Within PBEsol + Landauer transport, the asymmetric 48.2° grain boundary (5 -7 1)/(-1 -1 1) (Σ15) in CsCl-type RuAl (remark: the same calculation in r2SCAN missed its lab check on pure metals' clean boundaries; a form of nearly equal energy has another resistance) is found to have a specific resistance of 1.35 fΩ m², a mean electron reflection probability (incident from the (5 -7 1) grain) of 64.7 %, a mean electron reflection probability (incident from the (-1 -1 1) grain) of 65.5 % and a Landauer conductance per area of 0.4807 ×10¹⁵ S/m².

Within r2SCAN meta-GGA, a Ga atom (bonded to 4 O; 3.66 Å from the defect) at interstitial H (charge +1; as a hydroxyl; nearest metals Ga at 2.3 Å, Zn at 2.4 Å, Ga at 2.5 Å, Zn at 2.7 Å and Ga at 2.9 Å) in amorphous indium gallium zinc oxide with an atomic ratio of In:Ga:Zn = 1:2:1 (remark: such values missed their lab check; a learned potential made the glass) is found to have a quadrupole coupling C_Q of ⁷¹Ga of 24.1 MHz and a field-gradient asymmetry η of 0.62.

C solute at the Σ5(001) twist GB in bcc Mo (interstitial solute, N/A = 1.01 nm⁻²) was studied in PBEsol + Landauer transport (remark: the same calculation in r2SCAN missed its lab check on pure metals' clean boundaries; may not be converged), where its specific resistance added to the clean boundary's equals 0.020 fΩ m², its specific resistance equals 1.09 fΩ m², its mean electron reflection probability equals 58.1 % and its Landauer conductance per area equals 0.5325 ×10¹⁵ S/m².

Within r2SCAN meta-GGA, an O atom (bonded to 3 In at 2.02 to 2.16 Å) in amorphous In-Ga-Zn oxide (In:Ga:Zn = 2:1:1) (defect-free, quenched sample 4) (remark: such values missed their lab check; a learned potential made the glass) is found to have a quadrupole coupling C_Q of ¹⁷O of 4.48 MHz and a field-gradient asymmetry η of 0.16.

Within PBEsol (partly with r2SCAN force constants) + T-matrix and Boltzmann transport, boron incorporated on the zinc sublattice in zinc blende ZnSe (space group F-43m) (charge +1, defect conc. 1E20 cm-3, w/o free-carrier scattering) (remark: the same calculation in r2SCAN missed its lab check on dopants that give free carriers; the defect's scattering is probably a little low) is found to have a lattice thermal conductivity at 300 K (with only the defect's force-constant change) of 15.3 W/(m K).

Within rev-vdW-DF2, the elementary step CH2NH2* → CH2* + NH2* on IrAl(110) with mixed Al/Ir termination (remark: not checked against measurements) is found to have a reaction energy (each species adsorbed separately) of 0.11 eV.

Within HSE06 on r2SCAN+rVV10 geometries, In-doped m-HfO2 (P21/c), 12.5 cat% In, with 3.12% compensating O vacancies (zero pressure, one Hf28In4O62 SQS) (remark: not checked against measurements) is found to have a theoretical band gap (counting any defect levels) of 5.15 eV.

Within r2SCAN meta-GGA, Pca2₁ HfO2 with 3.12% Sr on cation sites, compensated by vacancies on 1.56% of O sites (ε = -2% (biaxial), (001) film, Hf31SrO63 SQS supercell, uniform P reversal along the tetragonal-mediated path) (remark: not checked against measurements; the tetragonal structure is distorted) is found to have a switching barrier of 87.2 meV per formula unit, an energy of the reversed state relative to the start, with the dopants left in place of 36.1 meV per formula unit and a spontaneous polarization (half the charge switched along c) of 53.5 μC/cm².

gaseous Mo(NCMe) (name: (acetonitrile)molybdenum) was studied in PBE0-D3(BJ)//ωB97X-D3(BJ) (remark: not checked against measurements), where its vertical ionization energy equals 7.17 eV, its adiabatic ionization energy (the cation is rearranged) equals 5.65 eV and its vertical electron affinity equals 0.48 eV.

An O atom (bonded to 2 In and 2 Ga; 3.06 Å from the defect) at interstitial H (charge +1; as a hydroxyl; nearest metals In at 2.4 Å, In at 2.6 Å, Ga at 2.6 Å, Ga at 2.6 Å and Zn at 2.7 Å) in amorphous indium gallium zinc oxide with an atomic ratio of In:Ga:Zn = 3:2:1 was studied in LAK on r2SCAN geometries (remark: such values missed their lab check; a learned potential made the glass), where its quadrupole coupling C_Q of ¹⁷O equals 3.08 MHz.

Within DFT (PBEsol), an ordered alloy formed by replacing 1 out of every 16 Si atoms with O in Si (space group Fd-3m) (neutral Si15O cell of symmetry Imm2) is found to have a mean lattice constant a (of the host's cell) of 5.509 Å, a mean lattice constant b (of the host's cell) of 5.365 Å, a mean lattice constant c (of the host's cell) of 5.365 Å and a mean cell angle α (of the host's cell) of 88.53 degrees.

A C atom (bonded to 2 H, C and Al, and to Ti of the surface) of intact adsorbed AlEt3 on bare TiN(100) (coverage 0.86 per nm²) was studied in r2SCAN+rVV10, where its shortest bond length C-H equals 1.09 Å, its longest bond length C-H equals 1.11 Å, its bond length C-C equals 1.53 Å, its bond length C-Al equals 2.06 Å, its bond length C-Ti (to the surface) equals 2.59 Å and its height above the adsorbate-free surface's top heavy atom equals 2.5 Å.

Within LC-ωPBE-D3(BJ)/SMD//B3LYP-D4 with no outer waters, the aqueous conversion of [B(C6H4O2)(OH)2]⁻ (tetrahedral, singlet, ligand bound by 2 phenolic O) to [B(C6H5O2)(OH)3]⁻ (tetrahedral, singlet, ligand bound by 1 phenolic O, protonated at phenolic O) (balanced by liquid water; ligand, in any protonation state: catecholate) (remark: not checked against measurements) is found to have a standard Gibbs energy change at 25 °C of 34.4 kJ/mol.

Within B2GP-PLYP-D3(BJ)//ωB97X-D3(BJ), the gas-phase DEA reaction RuOI2 + e⁻ → RuI2⁻ + O (remark: not checked against measurements; a ground state's spin is unsure) is found to have a thermochemical threshold energy at 0 K of 2.05 eV.

An O atom (neighbours Ga at 1.86 Å (which has 4 O), Ga at 1.91 Å (3 O), In at 2.13 Å (5 O); 2.87 Å from the defect) at an O vacancy (charge +1; the missing O was bonded to 2 Ga and 1 Zn; nearest metals Ga at 1.8 Å, Zn at 2.0 Å, In at 2.5 Å, Ga at 3.0 Å and Zn at 3.2 Å) in amorphous In-Ga-Zn oxide (In:Ga:Zn = 2:3:1) was studied in LAK on r2SCAN geometries (remark: not checked against measurements; a learned potential made the glass; it may ionize in a larger cell; this form is never the stable one in HSE06), where its isotropic ¹⁷O hyperfine coupling equals -100 MHz, its principal ¹⁷O hyperfine value (smallest in size) equals -91.0 MHz, its principal ¹⁷O hyperfine value (middle in size) equals -91.0 MHz and its principal ¹⁷O hyperfine value (largest in size) equals -118 MHz.

Within r2SCAN + Boltzmann transport with a constant relaxation time, HfV2H4 (space group I41/a) (r2SCAN lattice parameters and atomic positions) (remark: this method missed its lab check on Hall coefficients for a constant mean free path) is found to have an ordinary weak-field Hall coefficient at 295 K (negative if electron-like) (field along a) of 0.167 ×10⁻¹⁰ m³/C, an ordinary weak-field Hall coefficient at 295 K (negative if electron-like) (field along c) of -0.773 ×10⁻¹⁰ m³/C and an ordinary weak-field Hall coefficient at 295 K (negative if electron-like) (averaged over directions) of -0.146 ×10⁻¹⁰ m³/C.